Simulation summary

| formula | symmetry | case | method | remark | result | expt. |
|---|---|---|---|---|---|---|
| trigonal In2Ga2S3Se | P3m1 | - | LDA | - | conduction-band effective mass 0.15 m₀ | - |
| GeSi3 | R-3 | +0.5% biaxial strain in the (0001) plane | r2SCAN | - | strain-induced change in total energy 0.541 meV per atom; mean biaxial stress (tension positive) 0.935 GPa | - |
| monoclinic Li2CaThTe4 | P2/m | - | HSE06 | - | volume per atom 30.1 Å3/atom | - |
| La2Ag2SbP | P-6m2 | - | PBEsol | without LO-TO splitting | ω_max(Γ) 223 cm⁻¹ | - |
| tetragonal Ti5W3 | P4/mmm | - | LDA | - | DOS near EF (about ±0.2 eV) 1.619 states/eV per atom | - |
| monoclinic Sb4O2S2TeSe | Cm | -1% uniaxial strain along [010] | r2SCAN+D3(BJ) | - | distance from S to its farthest first-shell neighbor 2.438 Å; mean lateral strain ε_lat 0.176 % | - |
| tetragonal B3As2Sb | I-4m2 | at 10 GPa | PET-OMat-S (machine-learned potential) | - | volume per atom 14.3 Å3/atom | - |
| trigonal Mg2SiO4 | P-3m1 | +3% biaxial strain in the (0001) plane | r2SCAN | - | unit-cell edge length a 6.117 Å; cell length c 4.727 Å; mass per unit volume 3.050 g/cm3; ⟨dNN⟩ 1.782 Å; d_min(O–first shell) 1.616 Å; distance from O to its farthest first-shell neighbor 1.659 Å | unstrained Mg2SiO4 (forsterite, Pnma): density 3.22 g/cm³ (specific gravity) |
| Ba2InPO6 | Fm-3m | +1.5% biaxial strain in the (001) plane | r2SCAN | without LO-TO splitting | ω_max(Γ) 726 cm⁻¹ | - |
| NiAl2 | P-62m | - | LDA | - | volume per atom 12.8 Å3/atom | - |
| NaHgBiF6 | P3 | - | r2SCAN | - | static k value 24.5 | - |
| trigonal CdHg2Se3 | P3m1 | - | r2SCAN | doubtful: two programs disagree under PBEsol | Tr(κL)/3 at 300 K 0.832 W/(m·K); lattice thermal conductivity perpendicular to the c axis at 300 K 0.866 W/(m·K); lattice thermal conductivity in the c direction at 300 K 0.765 W/(m·K); directionally averaged lattice thermal conductivity at 300 K without isotope scattering 0.834 W/(m·K) | - |
| LiTaRuGe | F-43m | on the lattice of LiTaRuSn | r2SCAN | - | ⟨dNN⟩ 2.727 Å; mean distance between the germanium site and the 8 closest atoms 2.727 Å | - |
| monoclinic Nb2V2CN3 | P2/m | - | PBEsol | - | volume per atom 9.6 Å3/atom | - |
| ullmannite-type IrSbSe | P213 | - | r2SCAN | - | mass per unit volume 10.79 g/cm3; ⟨dNN⟩ 2.582 Å; unit-cell edge length a 6.230 Å; mean distance between the selenium site and the 4 closest atoms 2.586 Å | density 11.04 g/cm³ (pyrite type, 298 K, ordered, X-ray density), a = 6.184 Å (pyrite type, 298 K, ordered) |
| tetragonal Fr5CuO2Te | P4/mmm | -3% biaxial strain in the (110) plane, other dimensions held | HSE06 | - | ⟨dNN⟩ 2.707 Å; d_min(Cu–first shell) 1.786 Å; distance from Cu to its farthest first-shell neighbor 1.786 Å | - |